* monoclinic Sc5GeTe5 (space group C2/m, #12): r2SCAN+rVV10 shear modulus G 40 GPa, Young's modulus 99 GPa
* YNi4Si (space group Cmmm): DFT-r2SCAN shear modulus G 79 GPa, Young's modulus 206 GPa